| compound | symmetry | functional | remark | result |
|---|---|---|---|---|
| PbCN2 | Pnma | r²SCAN+rVV10 | - | hole mass in the heaviest direction 2.21 mₑ; holes' distance to the next band at their edge 0.54 eV; electrons' least distance to the next band, among the states near their edge 0.00 eV; holes' least distance to the next band, among the states near their edge 0.00 eV; hole mass in the lightest direction within the layers 0.44 mₑ; ratio of the heaviest to the lightest hole mass within the layers 3.7 |
| BiMnK | P4/nmm | r²SCAN+rVV10 | or more | hole mass in the heaviest direction 50 mₑ |
| Bi3PtNi2Sc3 | I-4m2 | r²SCAN+rVV10 | - | hole mass in the heaviest direction 0.38 mₑ; holes' distance to the next band at their edge 0.00 eV; electrons' least distance to the next band, among the states near their edge 0.16 eV; holes' least distance to the next band, among the states near their edge 0.00 eV; mean mass of the heavier carrier 1.07 mₑ; contrast between the electrons' and the holes' directions 2.8 |
| paraelectric SbSI | - | DFT (r2SCAN) | - | hole mass in the heaviest direction 1.35 mₑ; holes' distance to the next band at their edge 0.00 eV; electrons' least distance to the next band, among the states near their edge 0.00 eV; holes' least distance to the next band, among the states near their edge 0.00 eV; greatest mass of either carrier in any direction in r2SCAN 1.83 mₑ |
| Cd2LaSbO6 | P21 | DFT (r2SCAN) | - | hole mass in the heaviest direction 24.22 mₑ; holes' distance to the next band at their edge 0.13 eV; electrons' least distance to the next band, among the states near their edge 2.65 eV; holes' least distance to the next band, among the states near their edge 0.00 eV; distance from the electrons' edge to the other spin's 0.00 eV; distance from the holes' edge to the other spin's 0.00 eV |
| NbS3-I | P-1 | r²SCAN+rVV10 | - | hole mass in the heaviest direction 10.52 mₑ; holes' distance to the next band at their edge 0.61 eV; electrons' least distance to the next band, among the states near their edge 0.03 eV; least vertical distance from the holes' band to the next, near its edge 0.04 eV |
| Zr2N2S | P-3m1 | DFT (r2SCAN) | - | hole mass in the heaviest direction 0.57 mₑ; holes' distance to the next band at their edge 1.02 eV; electrons' least distance to the next band, among the states near their edge 1.83 eV; holes' least distance to the next band, among the states near their edge 0.91 eV |
| delafossite FeAgO2 | R-3m | r²SCAN+rVV10 | - | hole mass in the heaviest direction 1.77 mₑ; holes' distance to the next band at their edge 0.39 eV; electrons' least distance to the next band, among the states near their edge 0.11 eV; holes' least distance to the next band, among the states near their edge 0.00 eV |